{"compound": "CdZnSe2", "space_group": "P-4m2", "method": "r2SCAN+rVV10", "density [g/cm³]": 5.52, "energy above competing phases [meV/atom]": 14, "cohesive energy [eV/atom]": 2.87}
{"compound": "rubidium sodium tin telluride (RbNaSnTe5)", "space_group": "I4/mcm", "method": "r2SCAN+rVV10", "density [g/cm³]": 5.38, "energy above competing phases [meV/atom]": -8, "cohesive energy [eV/atom]": 2.85}
{"compound": "palladium selenide (PdSe)", "space_group": "P42/m", "method": "DFT (r2SCAN)", "density [g/cm³]": 7.68, "energy above competing phases [meV/atom]": -22, "cohesive energy [eV/atom]": 3.70, "states at Fermi level [per eV per atom]": 0.05, "experiment": "density = 7.8 g/cm³"}
{"compound": "YSI", "space_group": "Pmmn", "method": "rev-vdW-DF2", "density [g/cm³]": 4.06, "energy above competing phases [meV/atom]": 1, "experiment": "YSI (hexagonal): density = 4.03 g/cm³ (X-ray density)"}
{"compound": "lanthanum iron sulfide (La2Fe2S5)", "space_group": "Cmc21", "method": "DFT (r2SCAN)", "density [g/cm³]": 4.90, "energy above competing phases [meV/atom]": 23, "cohesive energy [eV/atom]": 5.17, "experiment": "density = 4.84 g/cm³ (orthorhombic, X-ray density, X-ray diffraction)"}
{"compound": "Na2WO4", "space_group": "Fd-3m", "method": "r2SCAN+U", "density [g/cm³]": 5.19, "energy above competing phases [meV/atom]": -71}
{"compound": "intermetallic NiZnSn", "space_group": "F-43m", "method": "r2SCAN+rVV10", "density [g/cm³]": 8.03, "energy above competing phases [meV/atom]": 43, "cohesive energy [eV/atom]": 3.53, "states at Fermi level [per eV per atom]": 0.41}
{"compound": "CuAu3", "space_group": "Pm-3m", "method": "DFT (r2SCAN)", "density [g/cm³]": 16.85, "energy above competing phases [meV/atom]": 13, "cohesive energy [eV/atom]": 3.56, "states at Fermi level [per eV per atom]": 0.27}
{"compound": "Sc5P4Se", "space_group": "I4/m", "method": "DFT (r2SCAN)", "density [g/cm³]": 3.72, "energy above competing phases [meV/atom]": 4, "cohesive energy [eV/atom]": 5.40, "states at Fermi level [per eV per atom]": 0.20}
{"compound": "CdAg2GeO4", "space_group": "I-4", "method": "DFT (r2SCAN)", "density [g/cm³]": 6.91, "energy above competing phases [meV/atom]": 75, "states at Fermi level [per eV per atom]": 0.02}
{"compound": "cadmium beryllium selenide (CdBeSe2)", "space_group": "I-42d", "method": "DFT (r2SCAN)", "density [g/cm³]": 5.23, "energy above competing phases [meV/atom]": 28, "cohesive energy [eV/atom]": 3.31}
{"compound": "intermetallic ZrCr2", "space_group": "Cmcm", "method": "DFT (r2SCAN)", "density [g/cm³]": 6.50, "energy above competing phases [meV/atom]": 127, "cohesive energy [eV/atom]": 4.09, "states at Fermi level [per eV per atom]": 0.75, "experiment": "ZrCr2 (phase not stated): density = 6.8 g/cm³"}
{"compound": "copper vanadium oxide (Cu5V2O10)", "space_group": "P-1", "method": "r2SCAN+U", "density [g/cm³]": 4.69, "energy above competing phases [meV/atom]": 23, "experiment": "Cu5V2O10 (stoiberite, P21/c): density = 5 g/cm³"}
{"compound": "HfNb5C5", "space_group": "C2/m", "method": "DFT (r2SCAN)", "density [g/cm³]": 8.60, "energy above competing phases [meV/atom]": 32, "cohesive energy [eV/atom]": 7.69, "states at Fermi level [per eV per atom]": 0.32}
{"compound": "SrCaGe", "space_group": "Pnma", "method": "DFT (r2SCAN)", "density [g/cm³]": 3.63, "energy above competing phases [meV/atom]": -32, "cohesive energy [eV/atom]": 3.31}
{"compound": "TaCuO3F", "space_group": "P-1", "method": "r2SCAN+U", "density [g/cm³]": 7.48, "energy above competing phases [meV/atom]": 55}